DFT results

crystal; space group; case; method; remark; result
gas-phase dissociation PH2(OEt)⁺ → PH2⁺ + OEt; -; -; ωB97M-V//ωB97X-D3(BJ); "not checked against measurements; a structure keeps a stray imaginary mode"; energy of dissociation at 0 K 4.29 eV
MgO (magnesium oxide); -; point defect P_Mg, charge +3, no free-carrier scattering, 1e20 defects/cm³; HSE06 (partly with r2SCAN force constants) + T-matrix and Boltzmann transport; "the same calculation in r2SCAN missed its lab check on dopants that give free carriers; the defect's scattering is probably a little low"; lattice thermal conductivity at 300 K with defect scattering from force-constant changes only 43.3 W/(m·K)
clean m-ZrO2(-111); -; reaction Zr* + CH3COOH(g) → Zr(CH3COO)* + H* (on O) at a top Zr atom (originally bonded to 6 O), 1.33 nm² cell; rev-vdW-DF2//r2SCAN+rVV10; not checked against measurements; ligand-uptake reaction energy -2.45 eV
β-Si3N4; P63/m; As on Si's site, charge -1, atom: As with 3 N at 1.86 to 1.90 Å, part of the defect; PBEsol ΔSCF on r2SCAN geometries; such values missed their lab check; As 3d core-level binding energy shift relative to substitutional As on the Si site in charge state +1 -2.57 eV